DFT results

- RhO₂ (#136): r2SCAN wavenumber shift per unit pressure of the highest-lying mode 5.0 cm-1/GPa, Grüneisen parameter of the highest-frequency mode 1.78, minimum of −∂ln ω_i/∂ln V over modes with ω_i ≥ 50 cm-1 -5.7, bulk modulus B 257 GPa
- ZrSr₂F₈ (#121): HSE06 ε_∞ 2.15, RI 1.47, birefringence δ 0.014, reflectivity below the band gap 0.036, α_e 11.4 Å³ per formula unit
- Al₂BaSi₂ (#63): r2SCAN temperature coefficient of resistivity at 300 K 0.36 % per K, resistivity ρ at T = 77 K 11 micro-ohm cm, ρ_wire (8 nm, 300 K, best of three axes) 110 micro-ohm cm, current-weighted MFP at 300 K 13 nm, transport relaxation time τ_tr (Drude model, 300 K) 16 fs, electronic heat conductivity λ_e at 300 K by the Wiedemann–Franz–Lorenz law 12 W/m·K
- MgCl₂·2H₂O (#12): r2SCAN+rVV10 Mg root mean square displacement (1D RMSD) at 298 K 0.124 Å, O root mean square displacement (1D RMSD) at 298 K 0.165 Å, H root mean square displacement (1D RMSD) at 298 K 0.211 Å, Cl root mean square displacement (1D RMSD) at 298 K 0.135 Å
- SrPd4P2 (P42/mnm): r2SCAN electrical resistivity along the a axis at 300 K 63 micro-ohm cm, electrical resistivity along the c axis at 300 K 35 micro-ohm cm
- AlScSr₂Se₅ (#36): r2SCAN and r2SCAN+rVV10 total (electronic + ionic) dielectric constant 13.6
- zircon-type VErO₄, at 300 kelvin: r2SCAN phonon frequency below which 50% of the heat is carried for a grain size of 100 nm 79 cm^-1, phonon frequency below which 90% of the heat is carried for a grain size of 100 nm 300 cm^-1
- clinopyroxene MgGeO3 (C2/c), O 1s core level: HSE06 binding energy with respect to the top of the valence band 527.63 eV
- TiHf₃O₈ (#121): r2SCAN wavenumber ν̃ of the most intense IR line 538 cm^-1, highest infrared intensity among the vibrational modes 5395 km/mol, sum of IR intensities 14004 km/mol, highest polar LO phonon frequency 792 cm^-1
- CrAlIn₂O₆ (#146), at 300 kelvin: r2SCAN+U κ_L 13 W/m·K, monoisotopic lattice thermal conductivity 13 W/m·K, lattice thermal conductivity κ_L for 100 nm grains 6.3 W/m·K, thermal diffusivity α (lattice only) 4.5 mm²/s, volumetric heat capacity at constant volume 2.90 MJ/(m³ K), heat-capacity-weighted anharmonic linewidth (% of frequency) 1.4
- CrCoF₆ (#2): r2SCAN+U average on-site harmonic force constant for cobalt 327 N/m, average on-site harmonic force constant for chromium 422 N/m, average on-site harmonic force constant for fluorine 138 N/m
- CsAgCl2 (Cmcm), holes: HSE06 + spin-orbit coupling S at carrier concentration 1e+18 cm⁻³ and T = 300 K 673 μV K⁻¹, S at carrier concentration 1e+19 cm⁻³ and T = 300 K 474 μV K⁻¹, S at carrier concentration 1e+20 cm⁻³ and T = 300 K 276 μV K⁻¹, S at carrier concentration 1e+21 cm⁻³ and T = 300 K 87 μV K⁻¹